formula & symmetry & system & method & remark & result \\
\hline
HZO & #7 & Ti–C defect pair (Ti$_{\mathrm{Hf}}$–C$_{\mathrm{O}}$), polar orthorhombic phase, Hf and Zr in alternate (001) planes, charge +1, spin 1/2, on the O site with 2 Hf and 1 Zr at a mean 2.11 Å, about C1 symmetry, nucleus: Ti with 6 O at 1.96 to 2.33 Å and 1 C at 2.02 Å, part of the defect, 2.02 Å from the atom with the most spin & PBEsol on HSE06 geometries & transition-metal guests' couplings missed their lab check; this charge is never the stable one; much of the isotropic part may be the PAW potential's error; the orbital term is left out, and may be large & isotropic hyperfine parameter a for ⁴⁷Ti 1.07 MHz \\
amorphous oxide with a metal composition of In:Ga:Zn = 3:1:2 & - & O atom (bonded to 2 In and 2 Zn; 3.37 Å from the defect) at an O vacancy (charge 0; the missing O was bonded to 3 In; nearest metals In at 1.9 Å, In at 1.9 Å, In at 2.3 Å, Zn at 3.5 Å and Zn at 3.5 Å) & LAK on r2SCAN geometries & such values missed their lab check; a learned potential made the glass & ¹⁷O quadrupole coupling C_Q (eQV_zz/h) -1.91 MHz \\
O/Mo(110) (2×1), θ = 0.5 ML, threefold-hollow adsorption & - & one impact of a neutral 15 eV Ar atom, perpendicular incidence, aimed 0.1 Å off the highest Mo atom, path 1.77 Å from O (1.1 Å above the top) and 1.78 Å from O (1.1 Å above the top), substrate at 0 K, depths from the host's highest atom, positive downward, negative above & r2SCAN molecular dynamics & one trajectory, not a mean & potential energy gain after 64.5 fs 6.10 eV; potential energy gain after 77.2 fs 6.19 eV; potential energy gain after 89.8 fs 5.85 eV; potential energy gain after 115 fs 7.09 eV; potential energy gain after 127.5 fs 6.80 eV; potential energy gain after 167.8 fs 5.20 eV \\
amorphous gallium zinc oxide with an atomic Ga:Zn ratio of 1:5 & - & O atom (bonded to 4 Zn; 2.88 Å from the defect) at an O vacancy (charge +2; the missing O was bonded to 1 Ga and 3 Zn; nearest metals Zn at 2.3 Å, Zn at 2.4 Å, Zn at 2.5 Å, Ga at 3.1 Å and Zn at 3.4 Å) & r²SCAN & such values missed their lab check; a learned potential made the glass; includes a lasting rearrangement of the glass & ¹⁷O quadrupole coupling C_Q (eQV_zz/h) -0.84 MHz; quadrupole asymmetry parameter η 0.30 \\
the gas-phase dissociative ionization e⁻ + SbH2(NHtBu) → SbH(NHtBu) + H⁺ + 2 e⁻ & - & - & CCSD(T)//ωB97X-D3(BJ) & not checked against measurements & 0 K thermochemical limit for the reaction 16.27 eV \\
hafnium oxide & #29 & F–F defect pair (F$_{\mathrm{O}}$–F$_{\mathrm{O}}$), charge -1, spin 1/2, on the O site with 3 Hf at a mean 2.10 Å and the O site with 4 Hf at a mean 2.18 Å, about C1 symmetry, nucleus: F with 3 Hf at 2.12 to 2.30 Å, 1 F at 2.24 Å and 2 O at 2.32 to 2.43 Å, part of the defect, 3.28 Å from the atom with the most spin & r2SCAN on HSE06 geometries & this charge is never the stable one; the electron may be partly the host's own; in a test radical the isotropic part was over 25% off the all-electron value & isotropic ¹⁹F hyperfine coupling constant 68.4 MHz; anisotropic hf coupling A$_{aniso}$ of ¹⁹F (A∥ = A$_{iso}$ + 2A_aniso) 10.9 MHz \\
amorphous oxide with a metal composition of In:Ga:Zn = 5:1:3 & - & O atom (of a hydroxyl; neighbours In at 2.21 Å (which has 6 O), In at 2.24 Å (5 O), In at 2.37 Å (6 O); H at 0.992 Å; 0.99 Å from the defect) at interstitial H (charge +1; as a hydroxyl; nearest metals Ga at 2.5 Å, In at 2.6 Å, In at 2.6 Å, In at 2.9 Å and In at 3.1 Å) & r2SCAN with a full core hole & such values missed their lab check; a learned potential made the glass & chemical shift of the O K absorption edge onset vs. the same atom with the defect absent 1.86 eV; ΔE$_{centroid}$ (O K-edge XAS, relative to the same atom without the defect) 1.19 eV \\
H atom transfer from adsorbed HCHO to the Si-terminated Mo$_{5}$Si$_{3}$(110) surface, leaving HCO* & - & - & optB88-vdW//rev-vdW-DF2 & not checked against measurements & reaction energy relative to isolated adsorbed species, without coadsorbate interactions 0.30 eV \\